According to rev-vdW-DF2, CHCHCHCHCC adsorbed on Si-terminated tetragonal WSi2(112) (remark: the surface itself rearranges) has a net Bader charge on the adsorbate of -3.06 e, a work function change on adsorption (one adsorbate per 1.24 nm²) of -0.28 eV and a highest harmonic wavenumber of the adsorbate of 3078 cm-1.

According to rev-vdW-DF2, adsorbed O$_2$ on Ru(0001) with preadsorbed O at 11.8 atoms/nm² (surface cell area 1.02 nm²) has a net Bader charge on the adsorbate of -0.76 e, a work function change on adsorption of 0.21 eV and a highest harmonic wavenumber of the adsorbate of 719 cm-1.

At the r2SCAN+rVV10 level, CO adsorbed on Si(100)-(2×1) with one OH and one H per dimer, all OH on the same side of the row (undissociated, 0.85 molecules/nm²) (remark: at best metastable, as a reacted form is lower in r2SCAN+rVV10) shows a net Bader charge on the adsorbate of 0.01 e and a vacuum level shift on adsorption of 0.00 eV.

At the rev-vdW-DF2 level, CH$_3$C(CH)CH on Al/Ni-terminated NiAl(110) shows a net Bader charge on the adsorbate of -1.62 e, a work function change on adsorption (one adsorbate per 0.94 nm²) of -0.55 eV and a highest harmonic wavenumber of the adsorbate of 3016 cm-1.

According to rev-vdW-DF2, Ir(CH2CHCH) adsorbed on Ir(211) has a net Bader charge on the adsorbate of -0.13 e, a work function change on adsorption (one adsorbate per 1.09 nm²) of -0.54 eV and a highest harmonic wavenumber of the adsorbate of 3081 cm-1.

According to r2SCAN+rVV10, SiMe3F adsorbed on Si0.5Ge0.5(100)-(2×1), with one H on each dimer atom (coverage 0.82 per nm², intact) (remark: one random arrangement of the alloy) has a net Bader charge on the adsorbate of -0.03 e and a vacuum level shift on adsorption of -0.43 eV.

According to r2SCAN+rVV10, SiMe3(OEt) adsorbed on Mo(110), with half a layer of O in threefold hollows (2×1) (undissociated, 0.89 molecules/nm²) (remark: at best metastable, as a reacted form is lower in r2SCAN+rVV10) has a net Bader charge on the adsorbate of 0.02 e and a work function change on adsorption of -1.03 eV.

At the r2SCAN+rVV10 level, pyrrolidine adsorbed on α-cristobalite SiO2(101) with 4.9 single silanols per nm² (undissociated, 0.61 molecules/nm²) shows a net Bader charge on the adsorbate of 0.15 e and a vacuum level shift on adsorption of -0.48 eV.

At the rev-vdW-DF2 level, SiH$_3$SiH$_2$ on the CH$_2$CHCH$_2$-modified CoSi$_2$(111) slab (silicon termination, initial CH$_2$CHCH$_2$ surface density 6.3 per nm²) (surface cell area 1.12 nm²) (remark: the surface itself rearranges; the layer rearranges into a higher form than its reference, and a lower one may exist; the search may have missed a lower arrangement of the layer) shows a net Bader charge on the adsorbate of -0.01 e, a work function change on adsorption of 0.25 eV and a highest harmonic wavenumber of the adsorbate of 2271 cm-1.

According to r2SCAN+rVV10, MeNH2 adsorbed on β-Si3N4(0001) with 6.0 NH2 and 6.0 NH per nm² (undissociated, 0.67 molecules/nm²) has a net Bader charge on the adsorbate of -0.03 e and a vacuum level shift on adsorption of 0.33 eV.

According to rev-vdW-DF2, a CH$_2$NCH surface species on tetragonal MoSi$_2$(110) with Mo and Si in the outermost layer has a net Bader charge on the adsorbate of -1.84 e, a work function change on adsorption (one adsorbate per 1.25 nm²) of -0.14 eV and a highest harmonic wavenumber of the adsorbate of 3067 cm-1.

At the r2SCAN+rVV10 level, SiMe3F adsorbed on TiN(111), with a full layer of NH in the places of the next N (undissociated, 1.08 molecules/nm²) (remark: an idealized termination) shows a net Bader charge on the adsorbate of -0.01 e and a work function change on adsorption of 0.74 eV.

At the r2SCAN+rVV10 level, adsorbed OH on bare W(110) (undissociated, 0.88 molecules/nm²) shows a net Bader charge on the adsorbate of -0.67 e, a work function change on adsorption of -0.45 eV and a magnitude of the adsorbate's Hirshfeld spin moment of 0.00 μB.

At the rev-vdW-DF2 level, atomic oxygen adsorbed on rhodium (111) with CHC preadsorbed at 4.0 per nm² (surface cell area 1.01 nm²) (remark: the surface itself rearranges) shows a net Bader charge on the adsorbate of -0.74 e, a work function change on adsorption of 0.13 eV and a highest harmonic wavenumber of the adsorbate of 492 cm-1.

At the r2SCAN+rVV10 level, LaCp3 adsorbed on bare Cu(111) (undissociated, 1.14 molecules/nm²) (remark: at best metastable, as a reacted form is lower in r2SCAN+rVV10) shows a net Bader charge on the adsorbate of 0.01 e and a work function change on adsorption of -0.48 eV.

According to r2SCAN+rVV10, hexafluorobutadiene adsorbed on hydroxylated monoclinic HfO2(-111), with 2.3 terminal OH and 2.3 bridging OH per nm² (coverage 0.76 per nm², intact) (remark: a bond of the surface opens) has a net Bader charge on the adsorbate of -0.15 e and a vacuum level shift on adsorption of 0.56 eV.